First-principles data

- H interstitial (H_i) near the interface, o-HfO2(100) on a-SiO2, 1.5 Å into the amorphous SiO2 from interface 2, bonded to 1 O at charge +1, bonded to 1 Hf + 1 Si at charge -1: HSE06 (remark: one site in one model; its depth differs with its charge; this method missed its lab check) thermodynamic transition level (+1/-1) with respect to the valence band maximum of orthorhombic HfO2 4.47 eV, (+1/-1) CTL below the CBM of orthorhombic HfO2 1.56 eV, (+1/-1) charge transition level above the VBM of amorphous SiO2 4.92 eV, depth of the (+1/-1) defect level below the conduction band edge of amorphous SiO2 2.56 eV